compound; method; R(Al-I_LG) in the reactant, LG = leaving group [Å]; total Wiberg-Mayer bond order to the leaving ligand; relaxed bond stiffness (inverse compliance) of the bond being cleaved [N/m]; total Bader charge of the departing ligand in the reactant complex [e]; unrelaxed electronic dissociation energy [kJ/mol]
the gas-phase reaction AlH2I → AlH2 + I; PBE0-D3(BJ); 2.473; 1.15; 170; -0.76; 383